DFT results

When MgAg$_2$GeTe$_4$ (I-4, no. 82) ((001) in-plane biaxial strain of -1.6%) is calculated with PBEsol, the lattice constant a is 6.201 angstrom, the lattice constant c is 12.72 angstrom, the theoretical density is 5.587 g/cm³, the ⟨d$_{NN}$⟩ is 2.662 angstrom, the minimum first-shell distance around Ge is 2.615 angstrom and the maximum first-shell bond length around germanium is 2.615 angstrom.
When PbSiN$_2$ (P3m1, no. 156) is calculated with PBE+D3(BJ), the lattice constant a is 3.123 angstrom, the lattice constant c is 7.123 angstrom, the theoretical density is 7.266 g/cm³ and the ⟨d$_{NN}$⟩ is 1.889 angstrom.
When Cr$_6$RuIrN$_2$ (P4/mmm, no. 123) is calculated with PBE, the lattice constant a is 3.808 angstrom, the lattice constant c is 7.619 angstrom, the theoretical density is 9.518 g/cm³ and the ⟨d$_{NN}$⟩ is 2.061 angstrom.
When Na$_2$EuCP$_2$ (P2$_1$/c, no. 14) is calculated with PBE+U, the lattice constant a is 6.762 angstrom, the cell length b is 10.26 angstrom, the lattice constant c is 8.663 angstrom and the conventional-cell β is 107.1 degrees.